Simulation summary

At the rev-vdW-DF2 level, Sc2Ge2Te5 (P-3m1) (+0.8% biaxial strain in the (10-10) plane) shows a strain energy of 0.737 meV/atom and a ⟨σ_∥⟩ (tension positive) of 0.546 GPa. According to GFN1-xTB (tight binding), α-Ti (P63/mmc) (+4.5% strain along [11-20], no Poisson relaxation) has a strain energy of 29.24 meV/atom and a uniaxial tensile stress (negative in compression) of 9.091 GPa. At the MEAM (force field) level, 4H-SiC (+0.75% isotropic strain within the (0001) plane) shows a strain energy of 2.297 meV/atom and a ⟨σ_∥⟩ (tension positive) of 4.701 GPa. At the DFT-LDA level, tetragonal barium lead zirconium oxide BaPbZr2O6 (P4/mmm) (-0.5% isotropic strain within the (001) plane) shows a strain energy of 0.903 meV/atom and a ⟨σ_∥⟩ (tension positive) of -2.074 GPa. At the GFN1-xTB (tight binding) level, trigonal indium gallium aluminum nitride In2GaAlN4 (P3m1) (+1.6% (0001) biaxial strain, out-of-plane dimension fixed) shows a strain energy of 4.292 meV/atom and a ⟨σ_∥⟩ (tension positive) of 2.902 GPa. According to PET-OMAD-S (machine-learned potential), rhombohedral La-Y compound LaY (R3m) (-1.5% (0001) biaxial strain, out-of-plane dimension fixed) has a strain energy of 3.208 meV/atom and a ⟨σ_∥⟩ (tension positive) of -1.088 GPa. According to MACE-MPA-0 (machine-learned potential), a sheet of FeSe (-1% uniaxial strain along a shortest lattice vector) has a strain energy of 0.249 meV/atom and a σ_2D (uniaxial, tensile positive) of -0.238 N/m. According to PET-OMAD-S (machine-learned potential), orthorhombic AlGa2As2Sb (Imm2) (-2.25% strain along [100], no Poisson relaxation) has a strain energy of 4.357 meV/atom and a uniaxial tensile stress (negative in compression) of -2.563 GPa. According to PET-MAD-S 1.6 (machine-learned potential), Ag3Sb (P-6m2) (-1% biaxial strain in the (0001) plane) has a strain energy of 1.468 meV/atom and a ⟨σ_∥⟩ (tension positive) of -1.209 GPa. According to GGA-PBEsol, cubic CsSnBr3 (Pm-3m) (+2.4% biaxial strain in the (111) plane) has a strain energy of 3.099 meV/atom and a ⟨σ_∥⟩ (tension positive) of 0.544 GPa. At the MACE-MPA-0 (machine-learned potential) level, monoclinic ordered Ge0.25Si0.75 (C2/m) (under uniaxial strain of -0.75% in the [100] direction) shows a strain energy of 0.537 meV/atom and a uniaxial tensile stress (negative in compression) of -1.088 GPa. At the r2SCAN meta-GGA level, tetragonal ordered Si0.5Ge0.5O2 (I41md) (under uniaxial strain of +2% in the [001] direction) shows a strain energy of 5.611 meV/atom and a uniaxial tensile stress (negative in compression) of 10.37 GPa. At the GFN1-xTB (tight binding) level, trigonal titanium oxide TiO2 (P3121) (+1.2% isotropic strain within the (0001) plane) shows a strain energy of 0.901 meV/atom and a ⟨σ_∥⟩ (tension positive) of 0.711 GPa. At the EAM (force field) level, monoclinic Co-Ni-Al compound CoNi5Al6 (P2/m) (-2.4% isotropic strain within the (001) plane) shows a strain energy of 10.60 meV/atom and a ⟨σ_∥⟩ (tension positive) of -6.121 GPa. According to GGA-PBE, trigonal strontium tin silicide SrSn2Si2 (P-3m1) (under uniaxial strain of +0.75% in the [0001] direction) has a strain energy of 0.185 meV/atom and a uniaxial tensile stress (negative in compression) of 0.338 GPa. According to GGA-PBE, SnSi7 (R3m) (+2% biaxial strain in the (0001) plane) has a strain energy of 9.244 meV/atom and a ⟨σ_∥⟩ (tension positive) of 3.319 GPa. According to PET-OMat-S (machine-learned potential), monoclinic Ag-Ni-Sn compound Ag5NiSn2 (Pm) (+3.6% isotropic strain within the (100) plane) has a strain energy of 13.59 meV/atom and a ⟨σ_∥⟩ (tension positive) of 3.196 GPa. At the PET-OMat-S+D3(BJ) (machine-learned potential) level, perite BiPbO2Cl (-3% (100) biaxial strain, out-of-plane dimension fixed) shows a strain energy of 15.28 meV/atom and a ⟨σ_∥⟩ (tension positive) of -4.524 GPa. At the rigid-ion Morse (force field) level, orthorhombic SnGeSi2O8 (Imm2) (+2% (010) biaxial strain, out-of-plane dimension fixed) shows a strain energy of 15.94 meV/atom and a ⟨σ_∥⟩ (tension positive) of 12.65 GPa. At the SevenNet-0 (machine-learned potential) level, NaLaTi2O6 (I-42m) (+1.2% biaxial strain in the (001) plane) shows a strain energy of 2.898 meV/atom and a ⟨σ_∥⟩ (tension positive) of 3.264 GPa. According to PET-OMat-S (machine-learned potential), an ultrathin sheet of GeSe (isotropic in-plane strain of +0.75%) (remark: doubtful: it relaxed to a cell whose proportions differ from the given one's by over 8%) has a strain energy of 0.586 meV/atom and a mean in-plane 2D stress (positive = tensile) of 0.237 N/m. At the GGA-PBEsol level, Ge2TeSe (R3m) (-3% biaxial strain in the (0001) plane) shows a strain energy of 15.48 meV/atom and a ⟨σ_∥⟩ (tension positive) of -3.226 GPa. At the RPBE level, trigonal scandium copper sulfide ScCuS2 (P3m1) (under uniaxial strain of -1.6% in the [0001] direction) shows a strain energy of 1.750 meV/atom and a uniaxial tensile stress (negative in compression) of -1.757 GPa. According to PET-MAD-S 1.6 (machine-learned potential), Si4Ge3C (P-43m) (-3% biaxial strain in the (001) plane) has a strain energy of 18.52 meV/atom and a ⟨σ_∥⟩ (tension positive) of -5.596 GPa.